wolframite-type TaGaO4 (space group P2/c), under biaxial strain of -1% in the (010) plane by r²SCAN → average electron effective mass 0.93 m0
ReNaO4 (space group I4_1/amd) by mBJ → computed minimum direct energy gap 4.924 eV
TaAl2C2 (space group C2/m), Immm-ordered by PBEsol → D(E) averaged from about 0.4 eV below to about 0.4 eV above E_F 0.410 states/eV per atom, ΔE vs. C2/c order 53.98 meV per atom
LiNO3 (space group R-3c), uniaxial strain ε = +0.5% along [1-100] by PBEsol → strain averaged over the two transverse directions -0.111 %
ZnCoSc (space group Imma), under biaxial strain of +1% in the (100) plane by PBEsol → V/N 14.4 Å³/atom
SnHf3Se7Te (space group P3m1) by r2SCAN+rVV10 → D(E) averaged from about 0.4 eV below to about 0.4 eV above E_F 0.141 states/eV per atom
WMo2N (space group P6_3/mmc) by PET-OMat-S (machine-learned potential) (remark: without LO-TO splitting) → maximum zone-center phonon frequency (no LO-TO splitting) 543 cm⁻¹
CoRh2Se6 (space group C2/m) by PBEsol → D(E) averaged from about 0.2 eV below to about 0.2 eV above E_F 0.299 states/eV per atom
Ga7N2As3Sb2 (space group R3m) by r²SCAN → D(E) averaged from about 0.4 eV below to about 0.4 eV above E_F 0.122 states/eV per atom
ZnPbP2 (space group Aem2) by PBEsol → V/N 23.5 Å³/atom
InCuGeS4 (space group I-4) by PET-OMAD-S+D3(BJ) (machine-learned potential) → K_0 46 GPa
ZrTi2Se6 (space group P-31m), on the lattice of ZrSn2Se6 by LDA (remark: doubtful: the gap is so narrow that the bands may be crossed or inverted) → computed band gap 0.09 eV
Cu9Se8 (space group Fm-3m) by HSE06 → computed band gap 0.00 eV
Ni3Ga (space group I4/mmm), -1.5% uniaxial strain along [110] by r2SCAN+rVV10+SOC → computed band gap 0.00 eV; vs measured: unstrained Ni3Ga (Cu3Au type, Pm-3m): band gap = 0 eV (a metal, no gap)
Bi10NbTiLa6 (space group P-31m), under biaxial strain of -0.5% in the (0001) plane by PET-OMAD-S (machine-learned potential) → V/N 28.6 Å³/atom
Hg6MgS7 (space group R3m) by r²SCAN → E_form -0.40 eV per atom